Calculated properties

crystal & symmetry & case & method & remark & result \\
\hline
(010)-oriented Rb$_{2}$Se$_{5}$ surface & C2/m, No. 12 & 12.7 Å film & DFT (PBEsol) & - & surface formation energy 0.27 J/m2 \\
MgRh3In2 & P-3m1 & (10-10) surface, 7.7 Å film & HISS & doubtful & work function 4.30 eV \\
Ru$_{3}$IrO$_{8}$ & R$\bar{3}$, No. 148 & - & v2-sregTM & doubtful: the average over energy may be far from the value at the Fermi level itself, and can even change the other way & electronic DOS in a window of about ±0.4 eV centered on the Fermi energy 0.484 states/eV per atom \\
(10$\bar{1}$0)-oriented HfScP$_{2}$ surface & R$\bar{3}$m, No. 166 & 10.6 Å film & DFT (PBEsol) & - & surface formation energy 2.21 J/m2 \\
HfTi2C & Cmmm & (100) surface, 6.9 Å film & r2SCAN+SOC & - & work function 4.13 eV \\
Sr2SiGeS6 & Fm-3m & - & DFT (PBEsol) & - & electronic DOS in a window of about ±0.4 eV centered on the Fermi energy 0.466 states/eV per atom; VRH shear modulus G 35.94 GPa; Hill Young's modulus E$_{H}$ 92.01 GPa; maximum zone-centre vibrational frequency of the computational cell 356.0 cm-1; isotropic Poisson ratio (VRH) 0.280; longitudinal sound velocity v$_{l}$ (polycrystalline) 5.594 km s⁻¹ \\
Rh$_{8}$MoTa & Cmmm, No. 65 & - & DFT (PBEsol) & - & electronic DOS in a window of about ±0.4 eV centered on the Fermi energy 1.126 states/eV per atom; VRH shear modulus G 145.1 GPa; Hill Young's modulus E$_{H}$ 371.5 GPa; maximum zone-centre vibrational frequency of the computational cell 244.3 cm-1; energy relative to the composition-weighted average of MoRh$_{4}$ and TaRh$_{4}$ in their I4/mmm forms -11.30 meV per atom; isotropic Poisson ratio (VRH) 0.280 \\
BiSn$_{5}$Se$_{6}$ & C2/m, No. 12 & Al at the Sn position (Al$_\text{Sn}$) (site 3 of 3), 1 in 20 & r2SCAN+rVV10 & doubtful: the cells may differ in a second way, such as a distortion that only some of them made, so their differences needn't come from the stated change & electronic DOS in a window of about ±0.4 eV centered on the Fermi energy 0.224 states/eV per atom \\
Ba2Pt6GeAs & R-3m & (11-20) surface, 10.0 Å film & DFT (PBEsol) & - & surface formation energy 0.96 J/m2 \\
Ruddlesden-Popper Ba2ZrO4 & I4/mmm & W substituting for Zr, 1 in 5 & DFT (PBEsol) & doubtful: the moment doesn't fit the electron count, so bands are partly filled on this k-mesh & net magnetic moment of the simulation cell (spin only) 1.778 μ_B; maximum local spin moment 0.683 μ_B \\
(110)-oriented Au$_{4}$PtY$_{5}$ surface & P4/mmm, No. 123 & 10.0 Å film & HSE06 hybrid DFT & - & electronic DOS in a window of about ±0.2 eV centered on the Fermi energy 0.655 states/eV per atom \\
HfAt$_{4}$ & P$\bar{1}$, No. 2 & neutral At vacancy (V$_\text{At}$) (2-fold site), 30-atom cell & r2SCAN+D3(BJ)-ATM & - & net magnetic moment of the simulation cell (spin only) 1 μ_B; maximum local spin moment 0.310 μ_B \\
Y4Ag3Zn & P4/mmm & (110) surface, 7.5 Å film & r2SCAN meta-GGA & - & mean nearest-neighbour (NN) spacing 3.046 angstrom; film thickness measured between the outermost atomic centers 5.111 angstrom; shortest nearest-neighbor distance 2.977 angstrom \\
SnSc$_{6}$Mg & P$\bar{6}$m2, No. 187 & - & r2SCAN meta-GGA & - & ρ$_{calc}$ 3.657 g cm⁻³; mean nearest-neighbour (NN) spacing 3.180 angstrom; cell parameter a 6.458 angstrom; c-axis lattice parameter 5.190 angstrom; average distance between Sc and its 12 nearest neighbours 3.214 angstrom \\
AgLaSrSeTe$_{2}$ & Cmcm, No. 63 & neutral Se antisite on the Te site (Se$_\text{Te}$), 36-atom cell & HSE06 hybrid DFT & doubtful: the result may have an error that comes from the set-up or the analysis & average outward relaxation of the first-neighbor shell around the defect 0.017 angstrom \\
Mg2YAs2 & - & (11-20) film, about 11 Å thick (on the ordered crystal's own axes), with In for the outermost Mg & DFT-LDA & - & work function 3.97 eV \\